DFT results

monoclinic Cl6Na3Sc in P21/c | r²SCAN+rVV10 | mass per unit volume: 2.37 g/cm^3 | energy relative to competing phases: -5 meV/atom | cohesion energy: 3.85 eV/atom